Computed values

La3Ga2 in I4/mmm, -1.5% biaxial strain in the (001) plane / HSEsol (remark: doubtful: it relaxed to a cell whose proportions differ from the given one's by over 8%) / lowest ω_opt(Γ) (< 0 if imaginary) 39.96 cm^-1
Ir2B in P63/mmc / GGA-PBEsol / formation energy per atom -0.15 eV/atom
AlAuTa2 in P4/mmm / LDA / DOS near E_F (about ±0.2 eV) 0.519 states/eV per atom / Fermi-surface average of v_F 4.290 10⁵ m/s
GeSiC2 in P-4m2, at 4 GPa / HSE06 / calculated energy band gap 2.31 eV